Simulation summary

compound, symmetry, experimental value, method, formation energy [eV per atom]
LuCo4As2, P42/mnm, -, r²SCAN, -0.44
calcite-type FeCO3, -, "formation enthalpy = -740.6 kJ/mol, or -1.535 eV/atom (298 K)", r²SCAN, -1.44
Cs6EuTe4, P-43m, -, GGA-PBE, -1.08
Rb2SbBrCl4, Cm, -, r2SCAN+rVV10, -1.64
AcCdInO4, P4/nmm, -, r²SCAN, -2.09
Mn2O3, I4/m, "Mn2O3 (bixbyite, Ia-3): formation enthalpy = -959 kJ/mol (298 K)", r²SCAN, -1.91
cubic perovskite CsSnI3, -, -, HSE, -1.02
tetragonal Ruddlesden-Popper Sr3Hf2O7, I4/mmm, -, HSE, -3.32
Li3Ni4Al3O10, P2/m, -, r2SCAN+U, -2.31
NaZn4As3, R-3m, -, GGA-PBE, -0.26
MgFeMo2O8, P2, -, r2SCAN+U, -2.12
K6CdO4, P63mc, -, r²SCAN, -1.26
CaEu2BN3, P4/mmm, -, r²SCAN, -1.24
LiFeSiO4, Pc, -, r2SCAN+U+rVV10, -2.39
LuCuSe2, P-421m, -, r²SCAN, -1.32
HgMnS2, R3m, -, r²SCAN, -0.64
LaEuZr2N4, R-3m, -, r²SCAN, -1.74
LiZrNiAl, F-43m, -, GGA-PBE, -0.51
MnAlSb2O6, P-1, -, r2SCAN+rVV10, -2.07
α-ThC2, C2/c, "formation enthalpy = -117 kJ/mol, or -0.404 eV/atom (α, monoclinic)", r2SCAN+rVV10, -0.40
RbCo2F6, P4/nmm, -, r2SCAN+U, -2.41
Sr4ThRu3O12, P21/c, -, r²SCAN, -2.37
PbGeTeS, Pmn21, -, GGA-PBE, -0.30
Ca2YInSe4, Cmmm, -, r2SCAN+rVV10, -1.89
AgF4, Fdd2, -, r²SCAN, -0.89
Ca3SiH2, Pnma, -, r²SCAN, -0.59
CsZr2F9, P321, -, GGA-PBE, -3.60
MnIn2, P4/mmm, -, r²SCAN, -0.06
CsLiMgTe2, I-4m2, -, HSEsol, -1.22
GdAuAl4Ge2, R-3m, -, r²SCAN, -0.51
Ir2CdB2, Fddd, -, GGA-PBE, -0.20
Ca2InTaO6, I4/m, -, r²SCAN, -2.91